Simulation summary

Crystal  Symmetry  Case  Theory  Remark  Result
m-HfO2  -  B interstitial, charge 0, spin 1/2, about C1 symmetry, nucleus: O with 1 B at 1.50 Å and 3 Hf at 2.11 to 2.35 Å, 1.5 Å from the atom with the most spin  HSE06  this charge is never the stable one  oxygen-17 hyperfine interaction tensor eigenvalue closest to zero -15.1 MHz; oxygen-17 hyperfine interaction tensor eigenvalue with the middle absolute value -15.9 MHz; oxygen-17 hyperfine interaction tensor eigenvalue farthest from zero -46.0 MHz; A_iso^core(¹⁷O) 6.52 MHz
3C-SiC  F-43m  P on Si's site next to interstitial H, in its lowest form at each charge  DD-r²SCAN  the pair may not be bound; not checked against measurements  relaxation volume ΔV_rel of the +2 charge state, Fermi energy at the valence band edge -0.1 Å3; relaxation volume (charge state +2, electron reservoir at the CBM) -0.7 Å3; biaxial strain coefficient of the defect formation energy ((001) plane, tensile positive), lowest value over all orientations, charge state +2, Fermi energy at the valence-band edge -8 meV/%; (dE_f/dε_∥)_max over orientations, (001) biaxial strain, tension positive, q = +2, E_F = E_VBM 24 meV/%; dE_f/dε for uniaxial stress ∥ [110] (ε > 0 in tension, q = +2, E_F = E_VBM, min. over orientations) -26 meV/%; upper limit over orientations of the formation energy vs. tensile strain slope, uniaxial stress along [110], charge +2, Fermi energy at the valence band edge 27 meV/%
Cu(100) with 3.9 I per nm² on its terrace  -  etch step *CuI + *I → CuI2(g) (the Cu is an adatom, and takes I from the terrace), 1.01 nm² cell  RPBE//r²SCAN+rVV10  not checked against measurements; the open-shell product is less sure  reaction energy including product desorption 1.55 eV; reaction energy of the product desorption step 1.59 eV; desorption energy of the gas-phase product from its most stable adsorbed configuration found 1.94 eV
Pca2₁ HfO2 with 3.12% Mg on cation sites, compensated by vacancies on 1.56% of O sites  -  (001) film at +3% biaxial strain, one quasi-random Hf31MgO63 cell, uniform polarization reversal with oxygen crossing the cation planes, through Pbcm  r²SCAN+rVV10  this method missed its lab check; real films switch at far lower fields  homogeneous-switching coercive field from the path's steepest slope, forward 16.5 MV/cm; intrinsic coercive field from max. dE/dP along the path, backward switching 16.5 MV/cm